the gas-phase dissociative electron attachment e⁻ + MoO2(NMe2)2 → MoO2(NMe2)⁻ + NMe2 by PBE0-D3(BJ)//ωB97X-D3(BJ) (remark: not checked against measurements) → thermochemical threshold energy at 0 K 1.89 eV
the gas-phase dissociative ionization e⁻ + SiHF3 → SiHF2⁺ + F + 2 e⁻ by PBE0-D3(BJ)//ωB97X-D3(BJ) (remark: not checked against measurements) → thermochemical threshold energy at 0 K 15.23 eV
gas-phase electron-impact dissociative ionization e + IrFCl2 → IrFCl⁺ + Cl + 2e by ωB97M-V//ωB97X-D3(BJ) (remark: not checked against measurements) → thermochemical threshold energy at 0 K 12.70 eV
the gas-phase ion-pair formation e⁻ + AlMe(NH2)2 → AlMe(NH2)⁺ + NH2⁻ + e⁻ by ωB97M-V//ωB97X-D3(BJ) (remark: not checked against measurements) → thermochemical threshold energy at 0 K 10.27 eV
Ni(CO)3⁻ + CO⁺ ion-pair channel of gas-phase Ni(CO)4 under electron impact by CCSD(T)//ωB97X-D3(BJ) (remark: not checked against measurements) → thermochemical threshold energy at 0 K 14.24 eV
gas-phase dissociative electron attachment e⁻ + SiH2(nPr) → SiH(nPr)⁻ + H by PBE0-D3(BJ)//ωB97X-D3(BJ) (remark: not checked against measurements) → thermochemical threshold energy at 0 K 2.05 eV
electron-attachment-induced fragmentation of vapor-phase SnClI2 into SnI2⁻ and neutral Cl by r²SCAN-D4//ωB97X-D3(BJ) (remark: not checked against measurements) → thermochemical threshold energy at 0 K 0.32 eV
reaction YBr2(g) + e⁻ → YBr(g) + Br⁻(g) by ωB97M-V//ωB97X-D3(BJ) (remark: not checked against measurements) → thermochemical threshold energy at 0 K 0.94 eV
gas-phase dissociative ionization e⁻ + OEt → HCHO⁺ + CH3 + 2 e⁻, parent molecule: ethoxyl radical by PBE0-D3(BJ)//ωB97X-D3(BJ) (remark: not checked against measurements; a structure keeps a stray imaginary mode) → thermochemical threshold energy at 0 K 11.43 eV
F⁻ formation from gaseous SiF4(NH3) by electron-induced ion-pair dissociation, leaving SiF3(NH3)⁺ by B2GP-PLYP-D3(BJ)//ωB97X-D3(BJ) (remark: not checked against measurements) → thermochemical threshold energy at 0 K 8.90 eV
gas-phase dissociative electron attachment e⁻ + V(OiPr) → V⁻ + OiPr by CCSD(T)//ωB97X-D3(BJ) (remark: not checked against measurements) → thermochemical threshold energy at 0 K 3.62 eV
gas-phase electron-impact dissociative ionization e + BCl(OH2) → B(OH2)⁺ + Cl + 2e by ωB97M-V//ωB97X-D3(BJ) (remark: not checked against measurements) → thermochemical threshold energy at 0 K 11.31 eV
reaction CH2FCH2(g) + e⁻ → CH2FCH(g) + H⁻(g), parent molecule: 2-fluoroethyl radical by B2GP-PLYP-D3(BJ)//ωB97X-D3(BJ) (remark: not checked against measurements; a ground state's spin is unsure) → thermochemical threshold energy at 0 K 4.08 eV
gas-phase dissociative attachment (e + BH(CO) → CO + BH⁻) by r²SCAN-D4//ωB97X-D3(BJ) (remark: not checked against measurements) → thermochemical threshold energy at 0 K 2.32 eV
the gas-phase ion-pair formation e⁻ + GaHBr → GaBr⁺ + H⁻ + e⁻ by PBE0-D3(BJ)//ωB97X-D3(BJ) (remark: not checked against measurements) → thermochemical threshold energy at 0 K 9.93 eV
electron-attachment-induced fragmentation of vapor-phase TaCl4(OCH2CF3) into TaCl3(OCH2CF3)⁻ and neutral Cl by B2GP-PLYP-D3(BJ)//ωB97X-D3(BJ) (remark: not checked against measurements) → thermochemical threshold energy at 0 K 2.19 eV
gas-phase dissociative electron attachment e⁻ + TiCp(OMe) → TiCp + OCH3⁻ by B2GP-PLYP-D3(BJ)//ωB97X-D3(BJ) (remark: not checked against measurements; a ground state's spin is unsure) → thermochemical threshold energy at 0 K 3.59 eV
gas-phase dissociative electron attachment e⁻ + MoCl(NCMe) → Mo(NCMe)⁻ + Cl, NCMe: acetonitrile by B2GP-PLYP-D3(BJ)//ωB97X-D3(BJ) (remark: not checked against measurements; a ground state's spin is unsure) → thermochemical threshold energy at 0 K 3.98 eV
EI fragmentation of gaseous Be(OH) to Be⁺ (Be(OH) + e⁻ → Be⁺ + OH + 2e⁻) by B2GP-PLYP-D3(BJ)//ωB97X-D3(BJ) (remark: not checked against measurements) → thermochemical threshold energy at 0 K 13.62 eV
process e⁻ + CF3CF=CHF → CF3CFCH⁻ + F (DEA, gas phase), parent molecule: (Z)-1,2,3,3,3-pentafluoropropene by CCSD(T)//ωB97X-D3(BJ) (remark: not checked against measurements) → thermochemical threshold energy at 0 K 2.91 eV
gas-phase dissociative electron attachment e⁻ + AlEt2Cl → AlEtCl + C2H5⁻ by ωB97M-V//ωB97X-D3(BJ) (remark: not checked against measurements) → thermochemical threshold energy at 0 K 3.59 eV
gas-phase dissociative electron attachment e⁻ + ReO2(NMe2) → ReO(NMe2) + O⁻ by r²SCAN-D4//ωB97X-D3(BJ) (remark: not checked against measurements) → thermochemical threshold energy at 0 K 6.02 eV
F⁻ formation via the gas-phase ion-pair process CF + e → F⁻ + C⁺ + e by ωB97M-V//ωB97X-D3(BJ) (remark: not checked against measurements) → thermochemical threshold energy at 0 K 13.71 eV
electron-attachment-induced fragmentation of vapor-phase HNO into NO⁻ and neutral H by CCSD(T)//ωB97X-D3(BJ) (remark: not checked against measurements) → thermochemical threshold energy at 0 K 2.00 eV